First-principles data

HSE06 on r²SCAN geometries predicts that Be_i at the 30° As-core Shockley partial in gallium monoarsenide (GaAs) (F-43m, #216) (Burgers vector 1/6⟨112⟩, line along ⟨110⟩, glide plane (111), core structure: glide set, with its core atoms paired along the line, one defect per 16.0 Å of line) (remark: the same calculation in r2SCAN missed its lab check in Si) has a segregation energy from the bulk (charge state +2) to the dislocation core (charge state 0), Fermi level at mid-gap, sign chosen so that positive means attraction of 1.88 eV and a segregation energy to the dislocation for charge state 0, sign chosen so that positive means attraction of 2.04 eV.